Computed values

When radium cobalt fluoride (RaCo₂F₆) in P3̄1m is calculated with HSE06, the calculated band gap E_g is 4.85 eV.